Simulation summary

Compound & Space group & System & Functional & Ionization potential [eV] & measured \\
\hline
(100) Zr$_2$N$_2$O surface & I4/mmm, #139 & 8.0 Å slab & HSE06 & 5.37 & - \\
(311) cubic CaF$_2$ surface & - & 8.2 Å slab & r²SCAN+rVV10 & 7.35 & CaF2 (Fm-3m): ionisation energy = 11.96 eV (printed as work function, counted from valence band top) \\